Computed values

We ran r2SCAN+rVV10 on an isolated chromium adatom on Ru(0001) at full hydrogen coverage of the fcc hollows and found that its closest H separation at the energetically most favourable adsorption site is 1.98 Å, its adatom z coordinate at its ground-state site, with the clean surface's topmost atom at z = 0 is 1.15 Å, its Bader charge at the lowest-energy site is 0.82 e and its magnitude of the adatom's Hirshfeld magnetic moment (spin only) at the lowest-energy site is 4.20 μB.